Calculated properties

| compound | space group | case | functional | remark | result |
|---|---|---|---|---|---|
| non-crystalline InGaZnO4 | - | Zn atom (neighbours O at 1.93, 1.94, 2.04 and 2.08 Å; nearest metal Zn at 2.90 Å; 2.61 Å from the defect) at interstitial H (charge +1; as a hydroxyl; nearest metals Zn at 2.3 Å, Ga at 2.5 Å, Zn at 2.6 Å, Ga at 2.7 Å and Zn at 3.4 Å) | HSE06 ΔSCF on r2SCAN geometries | not checked against measurements; a learned potential made the glass; without the cell's charged background, about 0.2 eV higher per unit of positive charge | Zn 2p BE shift vs. mean Zn BE of the defect-free film 0.45 eV |
| YF3 (010) | - | ligand transfer F* + SiCl2(CH3)2 → Cl* + SiFCl(CH3)2, which hands Cl to a top Y atom (originally bonded to 8 F), 1.66 nm² cell | RPBE//r2SCAN+rVV10 | r2SCAN+rVV10 missed its lab check on barriers; a higher saddle may lie on the way; the saddle covers only a later part of the step | barrier height measured from the adsorbed state 0.78 eV; energy of the transition state relative to the isolated reactants 1.17 eV; overall energy barrier, desorption included (largest energy rise from any state to any later state) 1.17 eV |
| polar Pca2₁ Hf0.5Zr0.5O2 containing Gd on 6.25% of cation sites together with compensating O-site vacancies on 1.56% of O sites | - | stress-free, one quasi-random Hf15Zr15Gd2O63 cell, uniform polarization reversal through the tetragonal structure | DFT (LDA) | not checked against measurements; the tetragonal structure is distorted | ΔEsw (switching barrier) 41.2 meV per formula unit; energy of the switched state relative to the initial state, with the dopant sites unchanged 19.4 meV per formula unit; switched charge density along c divided by two (Ps) 51.0 μC cm⁻² |
| unsupported 6-cation-layer HfO2 (001) slab cleaved from the antipolar Pbca phase | - | indexed on a 10.0 × 5.2 × 5.0 Å cell, with 2 × (O replaced by NH) on each face per 52 Å² cell | PBEsol on r2SCAN+rVV10 geometries | not checked against measurements; sensitive to the arrangement of H | abs. face-to-face vacuum-level offset 0.00 eV |
| the gas-phase reaction SnH3(NEtMe) → SnH4 + MeN=CHMe | - | - | PBE0-D3(BJ) | not checked against measurements | ΔrH(298 K) 64.2 kJ/mol; reaction entropy ΔSr (298 K, 1 bar) 141 J/(mol K) |
| otherwise H-covered 4H-SiC(000-1) | - | reaction H(g) + Cl* → HCl(g) (abstraction by a radical) at a surface C atom, a neighbouring C bears H, 0.98 nm² cell | r2SCAN+rVV10 | - | ZPE contribution to the surface reaction barrier Ea, referenced to the adsorbed reactant -0.01 eV; zero-point correction to ETS, with the separated reactants as the zero of energy 0.00 eV; zero-point energy correction to the adsorption energy before reaction 0.01 eV; ZPE correction to the reaction energy, separated reactants → separated products 0.14 eV |
| reaction Mo((CH3)3CN)2(N(CH3)2)2* → Mo(CH3C(CH2)(CH3)N)((CH3)3CN)(N(CH3)2)2* + H* on Mo(110) precovered with 9.1 NH per nm² | - | 1.75 nm² cell | rev-vdW-DF2 | this method missed its lab check on clean surfaces' barriers; the layer rearranges into a higher form than its reference, and a lower one may exist; getting through the layer probably has a higher barrier; it binds differently on the clean surface | coverage-induced shift of the transition-state energy from its clean-surface value, both relative to the gas phase 3.34 eV |
| bare Ru(0001) surface | - | WF6 adsorbed, 1.01 nm² cell, gas at 10 Pa | transition-state theory on r2SCAN+rVV10 | - | log10 of the equilibrium fractional coverage by the intact molecule at 250 °C, ignoring reactions -1.3 |
| layered Sr-doped Pca2₁ HfO2, Sr on 6.25% of cation sites filling adjacent cation planes ⊥ b in turn, with compensating vacancies on 3.12% of O sites | - | stress-free, Hf30Sr2O62 cell | DFT (LDA) | - | average low-frequency dielectric constant at constant strain 21.1; εa at fixed strain (static, long axis) 19.7; static dielectric constant along b at fixed strain 21.8; static dielectric constant parallel to the polarization axis c at constant strain 21.9 |
| clean GaAs(110) | - | C atom (in C2H5; bonded to 3 H and C) of reacted ZnEt2 (split into C2H5Zn (on As) and C2H5 (on Ga)), coverage 0.74 per nm² | PBEsol ΔSCF on r2SCAN+rVV10 geometries | its lab check passed, but had no case like this; other products may be lower | binding energy Eb of the carbon 1s level with respect to the vacuum level of the surface without adsorbates (calibrated to one measured line) 289.31 eV |
| 4-layer stack of H-MoTe2 in AbA BcB CbC AcA stacking | - | sites lettered from the bottom, anions in capitals | rev-vdW-DF2 with spin-orbit coupling | not checked against measurements | share of the CBM partial charge density in layer 1 from the bottom 17 %; share of the CBM partial charge density in layer 2 from the bottom 33 %; share of the CBM partial charge density in layer 3 from the bottom 33 %; share of the CBM partial charge density in layer 4 from the bottom 17 % |
| a-InGaZnO (In:Ga:Zn = 4:2:3) | - | O atom (of a hydroxyl; neighbours In at 2.24 Å (which has 5 O), In at 2.26 Å (6 O), In at 2.32 Å (6 O); H at 0.984 Å; 0.98 Å from the defect) at interstitial H (charge -1; as a hydroxyl; nearest metals In at 2.3 Å, Zn at 2.5 Å, In at 2.6 Å, Zn at 2.8 Å and In at 2.9 Å) | HSE06 ΔSCF on r2SCAN geometries | a learned potential made the glass; metals trap two of the electrons, and in HSE06 such forms are almost never as stable as charge +1; includes a lasting rearrangement of the glass; without the cell's charged background, about 0.2 eV higher per unit of positive charge | O 1s BE shift vs. mean O BE of the defect-free film 1.14 eV |
| amorphous SiO2 with 4.1 OH per nm² | - | etch step (*O)3SiF + ClF3(g) → (*O)2SiF2 + *OClF2 (ClF3 breaking the Si-O back bond), at the Si that starts bonded to F at 1.59, O at 1.60, O at 1.61 and O at 1.63 Å, whose 1.63 Å bond breaks, 1.45 nm² cell | transition-state theory on HSE06-D3(BJ)//r2SCAN+rVV10 | r2SCAN+rVV10 missed its lab check on barriers; a lower path may exist; one patch of a glass that a learned potential made; one site of one small amorphous model; the reference surface relaxed to a lower form; the surface is metastable, as it has a lower form | log10 of the forward rate per vacant site (s⁻¹) from the gas at a reactant partial pressure of 1 Torr and 25 °C -7.7; log10 of the forward rate per vacant site (s⁻¹) from the gas at a reactant partial pressure of 1 Torr and 250 °C -4.2; log10 of the forward rate per vacant site (s⁻¹) from the gas at a reactant partial pressure of 1 Torr and 600 °C -2.1; log10 of the elementary-step rate constant in s⁻¹ from the adsorbed state at T = 25 °C -4.6; log10 of the elementary-step rate constant in s⁻¹ from the adsorbed state at T = 250 °C 2.6; log10 of the elementary-step rate constant in s⁻¹ from the adsorbed state at T = 600 °C 6.4 |
| Rh | Fm-3m | Mg on Rh's site next to a vacancy of Rh, in the lowest form on its migration path | DFT (r2SCAN) | the same calculation in PBEsol missed its lab check | trace of the relaxation volume tensor -2.7 Å^3 |
| AlAs | - | P dopant on an Al site, charge +2, no free-carrier scattering, 1e20 defects/cm³ | HSE06 (partly with r2SCAN force constants) + T-matrix and Boltzmann transport | the same calculation in r2SCAN missed its lab check on dopants that give free carriers | κ_lat at 300 K with the defects modeled as pure mass disorder 99.2 W/mK |
| gas-phase dissociative ionization e⁻ + Si(SiMe3)Cl3 → Si(SiMe3)Cl2 + Cl⁺ + 2 e⁻ | - | - | ωB97M-V//ωB97X-D3(BJ) | not checked against measurements | thermochemical onset at 0 K 17.66 eV |
| H2O adsorbed on the O-precovered (14.5 nm⁻²), Si-terminated (112) surface of tetragonal MoSi2 | - | 1.24 nm² cell | optB88-vdW//rev-vdW-DF2 | the same calculation in rev-vdW-DF2 missed its lab check on clean surfaces; the surface itself rearranges; the layer has a lower arrangement that the search missed; may include a further rebuilding of the surface | adsorbate binding energy (negative = attractive) -1.32 eV; shift in adsorption energy vs. the clean surface (positive if weaker) -0.90 eV |
| CaCu2Ge2 | I4/mmm, #139 | (111) top surface, current in that plane and perpendicular to [1-10], single crystal with fully diffuse surfaces | r2SCAN + a Boltzmann size-effect model | not checked against measurements; its bulk resistivity comes from a calculation that missed its lab check | line resistivity at 295 K (5 nm CD, aspect ratio 1) 24.8 μΩ·cm; line resistivity at 295 K (10 nm CD, aspect ratio 1) 16.0 μΩ·cm; line resistivity at 295 K (20 nm CD, aspect ratio 1) 11.6 μΩ·cm |
| N dopant at the O site of amorphous Ga-Zn-O with cation ratio Ga:Zn = 5:1 | - | at an O site originally bonded to Ga at 1.83 Å, Ga at 1.86 Å, Ga at 1.93 Å | hybrid DFT (HSE06) | a learned potential made the glass; not checked against measurements, and a related check on crystals missed; the RPA puts such levels lower in energy; one site in one model; includes a lasting rearrangement of the glass | transition level (-/+) below Ec 1.50 eV |
| monoclinic HfO2(001) on amorphous SiO2 | - | Si atom (bonded to 4 O at 1.61 to 1.68 Å; 3.3 Å from the defect's centre; 0.6 Å into the amorphous SiO2 from the interface) at an O vacancy with added 2 H (charge +4; 0.9 Å into the amorphous SiO2 from the interface) in a stack | HSE06 ΔSCF | atoms' shifts narrowly missed their lab check; one small model of the interface; includes a wider rearrangement of the stack; atoms move off their sites; the passivant doesn't stay bonded at the defect; the defect has rebonded away from its first site; the frozen core made Si's shifts 12% too large in test molecules | ΔBE (Si 2p, same atom, with defect minus without) 0.51 eV |
| SiCl3CH2CHCH2 on the silicon-terminated IrSi(011) surface, Miller index referred to axes b < a < c | - | - | optB88-vdW//rev-vdW-DF2 | the same calculation in rev-vdW-DF2 missed its lab check on binding energies | harmonic ΔG_ads at 200 °C, 10 Pa 0.21 eV; harmonic ΔG_ads at 300 °C, 10 Pa 0.52 eV; harmonic ΔG_ads at 400 °C, 10 Pa 0.83 eV |
| surface reaction CH3C(CH)NCHCHNC(CH2)CH3_ads → CH3C(CH)NCHCHNC(CH)CH3_ads + H_ads on NiAl(110), Al/Ni termination | - | - | harmonic transition-state theory on RPBE//rev-vdW-DF2 | - | log10 of the forward rate coefficient in s⁻¹ at 200 °C 11.4; log10 of the forward rate coefficient in s⁻¹ at 300 °C 11.7; log10 of the forward rate coefficient in s⁻¹ at 400 °C 11.9; log10(k_rev/s⁻¹) at 300 °C, per site at unit coverages 8.4 |
| the gas-phase ion-pair formation e⁻ + SiMe3(CH2tBu) → SiMe2(CH2tBu)⁺ + CH3⁻ + e⁻ | - | - | B2GP-PLYP-D3(BJ)//ωB97X-D3(BJ) | not checked against measurements | thermochemical onset at 0 K 9.73 eV |
| Rh_Ni defect 0.3 Å beneath the Ni/Si-terminated (111) surface of NiSi | - | axes b < a < c | r2SCAN+rVV10 on rescaled rev-vdW-DF2 geometries | the same calculation in rev-vdW-DF2 missed its lab check on pure metals | substitution energy ΔE_sub (Rh source: solid Rh, Ni sink: bulk ferromagnetic Ni) -0.74 eV; energy of the impurity at this site relative to the same kind of site 4.0 Å deep (negative means more stable here) -0.21 eV |